{"formula": "Li5Y3", "sg": "Amm2, no. 38", "xc": "r²SCAN-L", "remark": "doubtful: it includes the strain energy of another functional's geometry", "ΔH_mix from the P63/mmc end members Li and Y [meV atom⁻¹]": 165.4}